DFT results

Within LDA, wurtzite cadmium sulfide (remark: doubtful: it includes the strain energy of another functional's geometry) is found to have a relative energy vs. the sphalerite-type polymorph of 0.06 meV per atom. hexagonal Na3Sb (P63/mmc) was studied in GGA-PBEsol, where its B0 equals 20 GPa. Within GGA-PBE, GaAlN2 (R3m) (+1% uniaxial strain along [1-100], other dimensions held) is found to have a theoretical direct gap Eg,dir of 2.416 eV. Mg2Cd (Fm-3m) was studied in PET-MAD-S 1.6 (machine-learned potential), where its V/N equals 25 Å^3/atom. TaAl (Pm-3m) was studied in GGA-PBEsol, where its electronic density of states near the Fermi level (within about 0.2 eV) equals 0.913 states/eV per atom. Within GGA-PBEsol, TiSi2C3 (I-4m2) (+1% biaxial strain in the (001) plane, other dimensions held) is found to have an E_strain of 2.909 meV per atom and an average in-plane stress (tensile positive) of 4.381 GPa. Within GGA-PBE, calcium magnesium nitride (P-3m1) is found to have a hole effective mass mh* harmonically averaged over directions of 0.457 mₑ. In the lab, unstrained NbB2 (AlB2 type, P6/mmm) shows a band gap of 0 eV (a metal, no gap). Within r²SCAN, AlB2-type niobium diboride (P6/mmm) (+1% uniaxial strain along [0001], other dimensions held) is found to have a theoretical band gap of 0.0 eV.